First-principles data

gallium mononitride (GaN), hydrogen interstitial adjacent to a gallium vacancy, charge 0, spin 1, about Cs symmetry, nucleus: Ga with 4 N at 1.93 to 1.95 Å, 1.93 Å from the atom with the most spin, mean of 2 alike, the higher in isotropic coupling's size of 2 such by DD-PBE0 on HSE06 geometries (remark: the isotropic part lacks core polarization) => ⁶⁹Ga isotropic hyperfine coupling -48.5 MHz, ⁶⁹Ga anisotropic hyperfine parameter b (A∥ = a + 2b) -0.49 MHz
indium gallium zinc oxide (InGaZnO4) (P2/m), interstitial oxygen adjacent to a substitutional silicon impurity at the gallium site, Ga and Zn ordered in rows, charge 0, spin 1/2, about C1 symmetry, nucleus: Ga with 5 O at 1.83 to 2.16 Å, 3.46 Å from the atom with the most spin by HSE06 hybrid DFT (remark: this charge is never the stable one; the isotropic part lacks core polarization) => ⁶⁹Ga isotropic hyperfine coupling -45.2 MHz, ⁶⁹Ga anisotropic hyperfine parameter b (A∥ = a + 2b) 2.88 MHz
β-gallium sesquioxide, substitutional nitrogen impurity at the oxygen site adjacent to a substitutional carbon impurity at the oxygen site, charge 0, spin 1/2, on the O site with 3 Ga at a mean 1.87 Å and the O site with 3 Ga at a mean 1.87 Å, about Cs symmetry, nucleus: Ga with 4 O at 1.84 to 1.87 Å, 4.75 Å from the atom with the most spin, mean of 2 alike by HSE06 hybrid DFT (remark: this charge is never the stable one; the isotropic part lacks core polarization) => ⁶⁹Ga isotropic hyperfine coupling 13.3 MHz, ⁶⁹Ga anisotropic hyperfine parameter b (A∥ = a + 2b) 1.45 MHz
zinc-blende GaAs (F-43m), interstitial As, charge 0, spin 1/2, about Cs symmetry, nucleus: Ga with 4 As at 2.44 to 2.46 Å, 5.6 Å from the atom with the most spin, mean of 2 alike by r2SCAN on HSE06 geometries (remark: the isotropic part lacks core polarization; in a test radical the isotropic part was over 25% off the all-electron value) => ⁶⁹Ga isotropic hyperfine coupling 35.1 MHz, ⁶⁹Ga anisotropic hyperfine parameter b (A∥ = a + 2b) 4.23 MHz
gallium monophosphide (GaP), phosphorus vacancy adjacent to a gallium vacancy, charge +2, spin 1, about Cs symmetry, nucleus: Ga with 4 P at 2.35 to 2.37 Å, 2.35 Å from the atom with the most spin by r2SCAN on HSE06 geometries (remark: the isotropic part lacks core polarization; in a test radical the isotropic part was over 25% off the all-electron value) => ⁶⁹Ga isotropic hyperfine coupling -22.7 MHz, ⁶⁹Ga anisotropic hyperfine parameter b (A∥ = a + 2b) 0.94 MHz